Calculated properties

[PBEsol+SOC] monoclinic Co-Fe compound Co₂Fe [#15]: magnetic moment per atom = 1.85 μ_B/atom
[DFT-r2SCAN] tetragonal ordered Mg₀.₅Zn₀.₅S₀.₅Se₀.₅ [#115], +1% biaxial strain in the (001) plane: cell parameter a = 4.041 Å, unit-cell edge length c = 11.22 Å, density = 3.639 g/cm³, avg. NN distance rNN = 2.431 Å, minimum first-shell distance around Se = 2.462 Å, longest center-to-vertex distance in the Se coordination polyhedron = 2.550 Å
[r²SCAN+D3(BJ)] trigonal SSe₃SnTa [#156]: E_form = -0.56 eV atom⁻¹
[rSCAN] monoclinic ZrWO₄ (zirconium tungsten oxide) [#7]: density of states N(E) averaged over approximately EF ± 0.4 eV = 0.346 states/eV per atom
[DFT-PBEsol] orthorhombic ordered Ga₀.₄Al₀.₆As₀.₆Sb₀.₄ [#44], +1.5% biaxial strain in the (001) plane: lowest Γ-point phonon frequency excluding acoustic modes (imaginary reported as negative) = 50.08 1/cm
[DFT-r2SCAN] tetragonal Mg-Zr compound MgZr₃ [#139], -1.5% biaxial strain in the (001) plane: ⟨vF⟩ = 2.564 10⁵ m/s, E_strain = 4.988 meV per atom, average in-plane normal stress (+ tensile, − compressive) = -2.349 GPa
[HISS+SOC] Be3ZnSeTe3 [Pm], +2% biaxial strain in the (100) plane: average volume per atom = 23.1 Å³ per atom
[DFT-r2SCAN] wurtzite-derived Mg₂N₃P, +0.5% uniaxial strain along [001]: E_strain = 0.127 meV per atom, tension-positive uniaxial stress = 0.754 GPa
[evGW0@r²SCAN] orthorhombic As₂GeRb₂ [#72]: computed E_gap = 1.94 eV
[DFT-r2SCAN] monoclinic Ta-Ti-Mo compound TaTiMo₁₀ [#12]: E_form = -0.11 eV atom⁻¹
[DFT-HSE06] orthorhombic ScAlTa₂O₈ (scandium aluminum tantalum oxide) [#44]: computed E_gap = 4.40 eV
[DFT-HSE06] monoclinic ZrSe₂ (zirconium selenide) [#12]: computed E_gap = 1.17 eV [measured: ZrSe2 (P-3m1): optical gap = 1.2 eV (nominal composition, actually Se-deficient, optical measurements)]
[DFT-PBEsol] BeZn3S2Se2 [Cmm2], +0.5% biaxial strain in the (001) plane: E_strain = 0.298 meV per atom, average in-plane normal stress (+ tensile, − compressive) = 0.492 GPa
[DFT-HSE06] trigonal Ti₂SnO₆ (titanium tin oxide) [#162]: E_form = -2.65 eV atom⁻¹
[r²SCAN+D3(BJ)] trigonal S₂Se₄Ti₃ [#156], +0.5% biaxial strain in the (0001) plane: cell parameter a = 3.506 Å, unit-cell edge length c = 17.80 Å, density = 4.588 g/cm³, avg. NN distance rNN = 2.489 Å, minimum first-shell distance around Se = 2.538 Å, longest center-to-vertex distance in the Se coordination polyhedron = 2.565 Å
[WC] tetragonal Ni-Zn-Al compound Ni₄Zn₃Al [#139], at 7.5 GPa: density of states N(E) averaged over approximately EF ± 0.2 eV = 0.366 states/eV per atom
[MGGAC] CsGeF3 [P21/m] (remark: doubtful): effective mass of electrons = 2.53 m_e
[RS-DDH] Al₂MgO₄ spinel, +2.4% uniaxial strain along [111], other dimensions held: computed direct gap Eg,dir = 8.440 eV
[DFT-HSE06] rhombohedral MgAl₂HfO₆ (magnesium aluminum hafnium oxide) [#146]: computed direct gap Eg,dir = 6.941 eV
[BEEF-vdW] trigonal Hg₆SSeTe₄ [#156] (remark: doubtful: it includes the strain energy of another functional's geometry): E_form = 0.00 eV atom⁻¹
[DFT-PBEsol] tetragonal B₂CIr₂La [#139]: density of states N(E) averaged over approximately EF ± 0.2 eV = 0.402 states/eV per atom
[MS2] trigonal Ag₂ZrP₂ (silver zirconium phosphide) [#164]: density of states N(E) averaged over approximately EF ± 0.2 eV = 0.093 states/eV per atom
[DFT-r2SCAN] tetragonal Ca-Pd-Au compound Ca₃Pd₂Au [#123]: density of states N(E) averaged over approximately EF ± 0.2 eV = 0.377 states/eV per atom
[DFT (LDA)] Ga2Al3P3As2 [Imm2]: computed direct gap Eg,dir = 1.461 eV
[DFT-HSE06] triclinic ordered Hg₀.₅Zn₀.₅Se₀.₃₇₅S₀.₆₂₅ [#1]: E_form = -0.60 eV atom⁻¹
[DFT-PBEsol] tetragonal BaGeSi₂Zn₄ [#123]: density = 5.822 g/cm³, avg. NN distance rNN = 2.618 Å, cell parameter a = 4.435 Å, unit-cell edge length c = 7.651 Å, average of the 4 shortest interatomic distances from the Zn site = 2.574 Å
[r²SCAN+rVV10] orthorhombic Mg-Zn-Cu compound Mg₃Zn₂Cu [#65], on the lattice of Mg3Au2Cu: density of states N(E) averaged over approximately EF ± 0.2 eV = 0.280 states/eV per atom
[r²SCAN-L] orthorhombic Ti-V-Mn compound TiV₂Mn [#71]: density of states N(E) averaged over approximately EF ± 0.4 eV = 1.039 states/eV per atom
[PET-OMAD-S (machine-learned potential)] triclinic Au-In compound AuIn [#2]: E_form = -0.19 eV atom⁻¹ [measured: AuIn (phase not stated): formation enthalpy = -10.8 kcal/mol (298.15 K)]
[DFT-HSE06] tetragonal Hf-Ti-Mn-Ir compound HfTiMnIr [#99]: computed E_gap = 0.00 eV
[DFT-PBEsol] orthorhombic Pt-Zn compound Pt₅Zn [#65]: incompressibility = 260 GPa
[WC] orthorhombic Rh-Sn-Pb compound Rh₂Sn₃Pb [#42], at 3 GPa: average volume per atom = 19.9 Å³ per atom